Calculated properties

When Rh dissolved interstitially in amorphous silicon nitride SiN:H with 20% H (+2 charge state, Fermi level at the middle of the gap, averaged over supercells using the most stable site in each) is calculated with r2SCAN (remark: not checked against measurements; the glass is a bond-switching model; the glass settled further in some cells; the guest binds to a flaw of the glass in some cells), the solution energy relative to bulk Rh is 3.90 eV and the solution energy (atomic Rh reference) is -1.51 eV.